{"formula": "initially bare W(110), then modified (added O: 10.6 per nm²)", "case": "recoil ejection of W from the surface, kick along the outward normal to the W atom, which has 10 W-W and 3 W-O bonds to the surface and lies 1.16 Å below the highest atom, 0.85 nm² cell at 0 K", "xc": "r2SCAN meta-GGA", "mean length of its W-W bonds to the surface before the kick [angstrom]": 2.92, "mean d_W-O to the surface prior to the kick [angstrom]": 2.05, "Bader effective charge of the struck tungsten atom before momentum transfer [e]": 0.91, "avg. Bader charge (bonded O neighbors, pre-kick) [e]": -1.01, "avg. Bader charge (bonded W neighbors, pre-kick) [e]": 0.40}